Task: estimate the r2SCAN result for a Zn atom (bonded to 4 O; 3.78 Å from the defect) at an O vacancy holding one H (charge +1; as H on metal; the missing O was bonded to 1 In and 2 Zn; nearest metals Zn at 1.8 Å, In at 2.2 Å, Zn at 2.3 Å, In at 2.8 Å and Ga at 3.1 Å) in a-InGaZnO₄ model prepared by cooling at 270 K/ps (remark: such values missed their lab check; a learned potential made the glass; includes a lasting rearrangement of the glass).
Answer: quadrupole coupling C_Q of ⁶⁷Zn 32.0 MHz and field-gradient asymmetry η 0.23